Calculated properties

According to PBEsol, MgV2P2O10 (space group C2/m) (+1% uniaxial strain along [010]) has a volume of 11.8 Å³ per atom.
At the r2SCAN level, In4SbSe3 (space group I4/mmm) (-1% biaxial strain in the (001) plane) shows a volume of 25.5 Å³ per atom.
According to PBEsol, Rb2Se5 (space group C2/m) (on the lattice of K2Se5) has an electron effective mass of 0.27 electron masses.
At the r2SCAN level, Ti3MoPb2 (space group Cmmm) shows a density of 9.753 g/cm³, a mean distance to the nearest neighbour of 2.814 Å, a lattice constant a of 4.543 Å, a lattice constant b of 13.26 Å, a lattice constant c of 3.698 Å and a mean distance from the Pb site to its 14 nearest neighbours of 3.113 Å.